Simulation summary

RPBE//r²SCAN+rVV10 gives the reaction O(g) → O(surface) on H-terminated Ge(110) (one H per top Ge) with 26.5 O per nm² adsorbed (1.36 nm² cell) (remark: r2SCAN+rVV10 missed its lab check on metals; a rebuilt layer, which a real surface needn't reach) a mean ΔE_rxn from zero up to this coverage of -5.04 eV. HSE06//r²SCAN+rVV10 predicts that the reaction O(g) → O(surface) on initially bare GaAs(110), after adsorbing 8.9 O per nm² (1.35 nm² cell) (remark: r2SCAN+rVV10 missed its lab check on metals; a rebuilt layer, which a real surface needn't reach) has a mean ΔE_rxn from zero up to this coverage of -5.10 eV. HSE06//r²SCAN+rVV10 predicts that the reaction HF(g) → HF(surface, split or whole) on GaN(0001) (0.75 ML NH2 and 0.25 ML NH3 filling the Ga top sites) + 7.6 HF adsorbed per nm² (1.05 nm² cell) (remark: not checked against measurements; the polar slab has an unscreened field) has a mean ΔE_rxn from zero up to this coverage of -1.24 eV and a mean reaction energy between 5.7 nm⁻² and this coverage of -1.10 eV. RPBE//r²SCAN+rVV10 predicts that the reaction HBr(g) → Br(surface) + 1/2 H2(g) on clean ZrN(100) surface after uptake of 14.3 Br atoms/nm² (0.84 nm² cell) (remark: not checked against measurements; a rebuilt layer, which a real surface needn't reach; its electronic state is in doubt) has a mean ΔE_rxn from zero up to this coverage of -0.95 eV. rev-vdW-DF2//r²SCAN+rVV10 predicts that the reaction HF(g) → HF(surface, split or whole) on hydroxylated α-Al2O3(1-102), with 4.1 terminal OH and 4.1 bridging OH per nm², after adsorbing 4.9 HF per nm² (1.22 nm² cell) (remark: not checked against measurements; the starting surface has a lower form) has a mean ΔE_rxn from zero up to this coverage of -2.00 eV and a mean reaction energy between 3.3 nm⁻² and this coverage of -1.58 eV. RPA@PBEsol//r²SCAN+rVV10 gives the reaction 1/2 I2(g) → I(surface) on Si(100) slab with I surface coverage of 3.4 atoms per square nanometre, built from the bare p(2×2) surface with buckled dimers (1.18 nm² cell) (remark: r2SCAN+rVV10 missed its lab check on metals) a mean ΔE_rxn from zero up to this coverage of -1.92 eV. (RPA+rSE)@PBEsol//r²SCAN+rVV10 predicts that the reaction HF(g) → HF(surface, split or whole) on 0.9 HF/nm² adsorbed on hydroxylated monoclinic ZrO2(001) with an initial bridging-OH coverage of 7.5 nm⁻² (1.07 nm² cell) (remark: not checked against measurements; rSE may overbind here) has a mean ΔE_rxn from zero up to this coverage of -1.55 eV. HSE06//r²SCAN+rVV10 gives the reaction H(surface) + 1/2 I2(g) → I(surface) + 1/2 H2(g) on I-substituted H/4H-SiC(0001) (one H atop each outermost Si, 1.0 H per nm² replaced) (0.98 nm² cell) (remark: r2SCAN+rVV10 missed its lab check on metals; on the hexagonally stacked one of this polytype's two terraces) a mean ΔE_rxn from zero up to this coverage of -0.63 eV. r²SCAN+rVV10 gives the reaction HF(g) → HF(surface, split or whole) on β-Si3N4(0001) (6.0 NH2/nm², 6.0 NH/nm²) after uptake of 1.3 HF/nm² (1.50 nm² cell) (remark: not checked against measurements) a mean ΔE_rxn from zero up to this coverage of -1.38 eV and a mean reaction energy between 0.7 nm⁻² and this coverage of -1.46 eV. rev-vdW-DF2//r²SCAN+rVV10 gives the reaction HCl(g) → Cl(surface) + 1/2 H2(g) on Si0.5Ge0.5(100) p(2×2) buckled-dimer surface with 8.2 Cl atoms nm⁻² adsorbed on the initially clean surface (1.23 nm² cell) (remark: r2SCAN+rVV10 missed its lab check on metals; a rebuilt layer, which a real surface needn't reach; one random arrangement of the alloy) a mean ΔE_rxn from zero up to this coverage of -1.26 eV. RPBE//r²SCAN+rVV10 predicts that the reaction Br(g) → Br(surface) on clean Ru(10-10) surface after uptake of 1.1 Br atoms/nm² (0.92 nm² cell) (remark: r2SCAN+rVV10 missed its lab check; r2SCAN+rVV10's magnetism here may be an artefact) has a mean ΔE_rxn from zero up to this coverage of -3.18 eV. rev-vdW-DF2//r²SCAN+rVV10 gives the reaction 1/2 F2(g) → F(surface) on clean Cu(100) surface after uptake of 1.0 F atoms/nm² (1.01 nm² cell) (remark: r2SCAN+rVV10 missed its lab check) a mean ΔE_rxn from zero up to this coverage of -2.97 eV. r²SCAN+rVV10 predicts that the reaction O(g) → O(surface) on initially bare Ta(110), after adsorbing 4.3 O per nm² (0.92 nm² cell) (remark: this method missed its lab check) has a mean ΔE_rxn from zero up to this coverage of -8.23 eV. r²SCAN+rVV10 gives the reaction H2O(g) → O(surface) + H2(g) on initially bare NiSi(010) surface (Pnma, shortest axis b) at an adsorbed O coverage of 3.5 nm⁻² (1.13 nm² cell) (remark: not checked against measurements; a rebuilt layer, which a real surface needn't reach; the starting surface has a lower form) a mean ΔE_rxn from zero up to this coverage of -1.40 eV. rev-vdW-DF2//r²SCAN+rVV10 gives the reaction HCl(g) → HCl(surface, split or whole) on HCl-treated TiO2 anatase (001) (bare before treatment, 7.0 HCl/nm² adsorbed) (1.28 nm² cell) (remark: not checked against measurements; a rebuilt layer, which a real surface needn't reach; the starting surface has a lower form) a mean ΔE_rxn from zero up to this coverage of -1.12 eV and a mean reaction energy between 5.5 nm⁻² and this coverage of -0.37 eV. rev-vdW-DF2//r²SCAN+rVV10 predicts that the reaction OH(surface) + 1/2 Br2(g) → Br(surface) + 1/2 O2(g) + 1/2 H2(g) on hydroxylated bixbyite Y2O3(111), with 3.1 bridging OH per nm², after replacing 0.5 OH per nm² by Br (1.94 nm² cell) (remark: not checked against measurements) has a mean ΔE_rxn from zero up to this coverage of 0.88 eV. rev-vdW-DF2//r²SCAN+rVV10 predicts that the reaction OH(surface) + HF(g) → F(surface) + H2O(g) on hydroxylated, reconstructed tetragonal SrTiO3(001) with a SrO termination, twofold Sr-bridging OH and lattice OH, following replacement of 6.6 OH per nm² by F (1.21 nm² cell) (remark: not checked against measurements) has a mean ΔE_rxn from zero up to this coverage of -0.59 eV and a mean reaction energy between 5.0 nm⁻² and this coverage of -0.46 eV. rev-vdW-DF2//r²SCAN+rVV10 gives the reaction Cl(g) → Cl(surface) on Cl adsorbed on clean diamond C(100)-2×1 with unbuckled dimers, 7.9 atoms/nm² (1.01 nm² cell) (remark: r2SCAN+rVV10 missed its lab check on metals; r2SCAN+rVV10's magnetism here may be an artefact) a mean ΔE_rxn from zero up to this coverage of -3.44 eV. r²SCAN+rVV10 predicts that the reaction S(g) → S(surface) on clean Al(100) surface after uptake of 3.1 S atoms/nm² (1.27 nm² cell) (remark: this method missed its lab check; a rebuilt layer, which a real surface needn't reach) has a mean ΔE_rxn from zero up to this coverage of -5.12 eV. RPBE//r²SCAN+rVV10 predicts that the reaction O(surface) + Br2(g) → 2 Br(surface) + 1/2 O2(g) on initially bare rutile GeO2(110), after replacing 2.8 O per nm² by 2 Br each (1.07 nm² cell) (remark: not checked against measurements; sensitive to the slab's thickness) has a mean ΔE_rxn from zero up to this coverage of 1.29 eV. RPBE//r²SCAN+rVV10 gives the reaction 1/2 F2(g) → F(surface) on clean Ir(100) surface after uptake of 0.9 F atoms/nm² (1.18 nm² cell) (remark: r2SCAN+rVV10 missed its lab check) a mean ΔE_rxn from zero up to this coverage of -2.35 eV. r²SCAN+rVV10 gives the reaction HCl(g) → Cl(surface) + 1/2 H2(g) on clean Au(111) surface after uptake of 3.4 Cl atoms/nm² (0.87 nm² cell) (remark: this method missed its lab check) a mean ΔE_rxn from zero up to this coverage of -0.34 eV. RPBE//r²SCAN+rVV10 predicts that the reaction HCl(g) → HCl(surface, split or whole) on AlN(0001) (0.75 ML NH2 and 0.25 ML NH3 filling the Al top sites) + 1.0 HCl adsorbed per nm² (1.00 nm² cell) (remark: not checked against measurements; a rebuilt layer, which a real surface needn't reach; the polar slab has an unscreened field) has a mean ΔE_rxn from zero up to this coverage of -1.26 eV. rev-vdW-DF2//r²SCAN+rVV10 predicts that the reaction O(surface) + F2(g) → 2 F(surface) + 1/2 O2(g) on rearranged form of fluorinated wurtzite ZnO(10-10), with F, after replacing 1.5 O per nm² by 2 F each (1.34 nm² cell) (remark: not checked against measurements; a rebuilt layer, which a real surface needn't reach) has a mean ΔE_rxn from zero up to this coverage of -3.55 eV.